Computed values

crystal; symmetry; case; functional; remark; hole mass (harmonic mean over directions) [m_e]
LaLuO3; P3m1; -; GGA-PBE; doubtful; 1.138
3R-MoSe2; -; two-dimensional (2D) nanosheet, 4 layers; rev-vdW-DF2; -; 0.835